Computed values

| crystal | space group | case | theory | remark | result |
|---|---|---|---|---|---|
| GaN | P63mc | recoiling Ga atom, wurtzite structure, bonded to 4 N, 192-atom cell at 0 K, kicked along [0.78 0.11 -0.89 -1], 52° from pointing at a bonded neighbour, on a line that passes 1.1 Å from the Ga atom 4.4 Å ahead, one trajectory after a recoil of 29.7 eV | HSE06 on r2SCAN geometries | not checked against measurements | potential energy over the perfect crystal's (at the trajectory's highest frame) 23.61 eV |
| In-Ga-Zn oxide (amorphous, 2:1:3 metal atomic ratio) | - | O atom (neighbours Ga at 1.82 Å (which has 4 O), Zn at 1.97 Å (4 O), In at 2.19 Å (5 O)), defect-free, melt-quenched sample 4, broadened by 1 eV, energy scale aligned to the experimental peak of ZnO | r2SCAN with half a core hole | not checked against measurements; a learned potential made the glass | peak cross-section of the O K-edge absorption (1st of 4 peaks) 0.92 Mb; peak cross-section of the O K-edge absorption (2nd of 4 peaks) 0.90 Mb; peak cross-section of the O K-edge absorption (3rd of 4 peaks) 0.85 Mb; peak cross-section of the O K-edge absorption (4th of 4 peaks) 0.82 Mb |
| rhombohedral Sb2Te3 (antimony tritelluride) | R-3m | tetradymite structure, uniaxial tension along [2-1-10], other stresses relaxed | r2SCAN+rVV10 | past the first instability in r2SCAN+rVV10 | strain energy (at 27.5% tensile strain) 232.5 meV/atom |
| near-surface diffusion of F deeper into Si/Ti-terminated Ti5Si3(0001) | - | θ_F = 4.2 nm⁻² (2 atoms/cell), least-bound atom, IS: lowest subsurface minimum at depth ≤ 2.15 Å, FS: lowest minimum at depth 2.15–4.3 Å, rest of the adlayer still adsorbed | r2SCAN+rVV10 on rescaled rev-vdW-DF2 geometries | not checked against measurements; the slab may have a lower magnetic state; run without spin, though it may be magnetic | overall barrier (without zero-point energy) 1.79 eV |
| Si(100)-(2×1) with Cl-saturated dimers (1 Cl on each dimer Si) | - | one impact of a neutral 25 eV Cl atom, 0° incidence, line of flight 1.91 Å from Si located 1.2 Å under the top and 0.14 Å from Si located 2.5 Å under the top, surface temperature 0 K, at the frame of greatest force on the projectile | r2SCAN+rVV10 on r2SCAN geometries | not checked against measurements; one trajectory, not a mean | potential energy (relative to the slab at rest and the projectile far away) 10.91 eV |
| reaction CoCp(CO)2* → CoCp(CO)* + CO* on Si-terminated CoSi2(111) precovered with 2.7 N(CH3)2 per nm² | - | cell cross-section 1.49 nm^2 | RPBE//rev-vdW-DF2 | the reactant is unbound in this method, so this means little | activation barrier from the adsorbed reactant 0.37 eV |
| bare monoclinic ZrO2(-111) | - | recoil ejection of Zr from the surface, kick along the outward normal to the Zr atom, which has 6 Zr-O bonds to the surface and lies 0.90 Å below the highest atom, 1.33 nm² cell at 0 K | r2SCAN+rVV10 on r2SCAN geometries | not checked against measurements; the free atom's calculated spin isn't the real one's | frozen-atom removal energy (to take neutral Zr far away with every atom frozen) 23.86 eV |
| amorphous gallium zinc oxide with an atomic Ga:Zn ratio of 1:2 | - | O atom (bonded to 3 Zn; 3.20 Å from the defect) at an O vacancy holding one H (charge -1; as H on metal; the missing O was bonded to 1 Ga and 3 Zn; nearest metals Zn at 1.7 Å, Ga at 1.9 Å, Zn at 1.9 Å, Zn at 2.0 Å and Zn at 3.5 Å) | HSE06 on r2SCAN geometries | such values missed their lab check; a learned potential made the glass; it may ionize in a larger cell; metals trap two of the electrons, and in HSE06 such forms are almost never as stable as charge +1 | quadrupole coupling C_Q of ¹⁷O 4.50 MHz |
| orthorhombic MoN (molybdenum mononitride) | Pnma | Mg dissolved, chemical-potential range limited by precipitation of the pure elements or by vacancies forming spontaneously, without other compounds as competing phases | PBEsol on r2SCAN geometries | not checked against measurements; the perfect host can distort, which makes this less sure; this route is in doubt | equilibrium activation energy of diffusion as an interstitial, from its most stable site (Mo-rich) 10.25 eV; equilibrium activation energy of diffusion as an interstitial, from its most stable site (N-rich) 11.32 eV |
| gaseous GeHMe2Cl | - | name: chlorodimethylgermane | binary-encounter-Bethe (BEB) theory on G0W0 levels//ωB97X-D3(BJ) | this method missed its lab check | peak total electron-impact ionization cross section 13.7 Å² |
| gaseous Si(O)H(OH) | - | name: hydrido(hydroxo)oxosilicon | binary-encounter-Bethe (BEB) theory on G0W0 levels//ωB97X-D3(BJ) | not checked against measurements | electron energy at the peak of the ionization cross section 84 eV |
| CH3CHCH2_ads → CH3CCH2_ads + H_ads on aluminum-terminated Ni2Al3(10-11) | - | - | r2SCAN+rVV10//rev-vdW-DF2 | not checked against measurements | reaction energy (each species adsorbed separately) 0.35 eV |
| B_Si in the vicinity of the SiO2/Si3N4 heterointerface | - | layer: amorphous SiO2, distance from interface 2: 0.8 Å, bonded atoms: 1 N + 3 O | r2SCAN meta-GGA | one site in one model; one charge is only metastable; the same calculation in HSE06 missed its lab check | transition level above valence band of amorphous Si3N4 (+1/0) -1.48 eV; transition level above valence band of amorphous Si3N4 (0/-1) -0.10 eV |
| interstitial H near the SiO2/Al0.25Ga0.75N interfaces on both polar faces | - | 2.6 Å into the Al0.25Ga0.75N from interface 2, the N face, (000-1), of Al0.25Ga0.75N against SiO2, bonded to 1 N at charge +1, bonded to 3 Al at charge -1, Fermi level at the VBM of Al0.25Ga0.75N, against H2 molecules | HSE06 hybrid DFT | one site in one model; the H stays a proton, with its electrons on the stack's own atoms; not checked against measurements | formation energy (charge 0) 2.18 eV |
| clean GaP (001) 2×4 mixed-dimer structure | - | reaction H2S(g) → SH* + H* (dissociative adsorption; SH goes to the Ga atom and H to the P atom) at the two atoms of one dimer (bare Ga and bare P), slab area 2.36 nm² per cell | transition-state theory on HSE06-D3(BJ)//r2SCAN+rVV10 | r2SCAN+rVV10 missed its lab check on barriers | log10 of the rate of crossing the barrier in s⁻¹ (from the gas at 1 Torr, per free site, 400 °C) 4.6; log10 of the rate of crossing the barrier in s⁻¹ (from the gas at 1 Torr, per free site, 550 °C) 4.3; log10 of the rate of crossing the barrier in s⁻¹ (from the gas at 1 Torr, per free site, 700 °C) 4.1; log10 of the rate constant of crossing the barrier in s⁻¹ (from the adsorbed state, 400 °C) 10.3; log10 of the rate constant of crossing the barrier in s⁻¹ (from the adsorbed state, 550 °C) 10.6; log10 of the rate constant of crossing the barrier in s⁻¹ (from the adsorbed state, 700 °C) 10.9 |
| hydroxylated α-Al2O3(0001), with 15.3 bridging OH per nm² | - | band of the antisymmetric Al-O stretch of O bonded to two Al and Hf (mixed with the skeletal bend at Al bonded to six O; antisymmetric Al-O stretch of OH bonded to two Al; one mode per cell) at the reacting site after the step O-H* + Hf(OMe)4 → O-Hf(OMe)3* + MeOH, 1.4 nm² cell | r2SCAN+rVV10 | the product may have lower forms; less sure, as it couples to atoms that were held | share of the named motion in the band 19 % |
| Rh(Me-amd)(CO)2 adsorbed on Rh(111) precovered with 10.2 Si per nm² | - | 1.57 nm² cell, Me-amd: N,N'-dimethylacetamidinate | r2SCAN+rVV10//rev-vdW-DF2 | the same calculation in rev-vdW-DF2 missed its lab check on clean surfaces; the surface itself rearranges; a ligand is bound by another atom than usual; the slab's lower magnetic state isn't used; it binds differently on the clean surface | change in adsorption energy from the clean surface (positive if weaker) 0.05 eV |
| diffusion of the interstitial N along the coincidence interface of Al3Sc(111) with N-terminated WC-type TaN(0001) | - | lattices matched 1:4 by surface cells, in-plane rotation 0°, TaN lattice strained to fit by -1.6% and -1.6% | DFT (PBEsol) | the same calculation in r2SCAN missed its lab check; an idealized interface | migration barrier (along [10-1]) 0.53 eV; migration barrier (along [-12-1]) 0.53 eV; migration barrier in the easiest direction minus the bulk's -0.57 eV; migration barrier in the easiest direction minus the bulk's, plus the segregation energy -0.65 eV |
| La atom inserted into amorphous Na2Si2O5 | - | q = +3, mean over supercells | r2SCAN meta-GGA | not checked against measurements; a learned potential made the glass; a saddle is unconfirmed; a lower path may be missing | barrier to migrate 10 Å from its lowest site 3.35 eV |
| fluorinated m-HfO2(-111) (18.3 F/nm²) | - | one impact of a neutral 5 eV F atom, normal incidence, aimed 0.1 Å from the highest Hf atom, on a line passing 0.54 Å from an F 1.8 Å above the top and 0.10 Å from an Hf at the top, slab at 0 K | r2SCAN meta-GGA | not checked against measurements; one trajectory, not a mean | lasting energy change (of the relaxed slab holding the F and whatever left it, at rest, over the untouched slab and the free projectile) -0.92 eV |
| bare Ir(111) | - | surface Ir atom (bonded to H and 9 Ir; 0.1 Å above the adsorbate-free surface's top heavy atom) beside the adsorbed product of the step Et* → CH2=CH2* + H* (earlier: Et is adsorbed alone), coverage 0.98 per nm² | r2SCAN+rVV10 | the product may have lower forms | bond length Ir-H 1.59 Å; shortest bond length Ir-Ir 2.71 Å; longest bond length Ir-Ir 2.74 Å |
| gaseous InCl(OEt) | - | name: chloro(ethoxo)indium | binary-encounter-Bethe (BEB) theory on G0W0 levels//ωB97X-D3(BJ) | this method missed its lab check | peak total electron-impact ionization cross section 15.5 Å² |
| amorphous In-Ga-Zn oxide (In:Ga:Zn = 4:1:1) | - | O atom (bonded to 4 In; 3.20 Å from the defect) at interstitial H (charge +1; as a hydroxyl; nearest metals In at 2.5 Å, In at 2.5 Å, In at 2.8 Å, In at 3.0 Å and In at 3.3 Å) | LAK on r2SCAN geometries | such values missed their lab check; a learned potential made the glass | quadrupole coupling C_Q of ¹⁷O -2.08 MHz |
| alpha-quartz germanium oxide | P3121 | vacant Ge site adjacent to Hf substituting for Ge, lowest formation energy configuration for each q | DD-r2SCAN | not checked against measurements | lowest principal value of the elastic dipole (positive if it expands the crystal) (charge 0) -13.1 eV; middle principal value of the elastic dipole (positive if it expands the crystal) (charge 0) -3.2 eV; highest principal value of the elastic dipole (positive if it expands the crystal) (charge 0) 6.3 eV |